First-principles data

RPBE predicts that interstitial C at the asymmetric 52.2° grain boundary (3 -4 0)/(2 -11 10) (Σ75) in bcc W (site ranked 96 of 135 from the most stable by a learned potential, 0.66 solute atoms per nm²) (remark: not checked against measurements) has a binding energy relative to the solute's most stable bulk W site, negative when bound of -0.76 eV.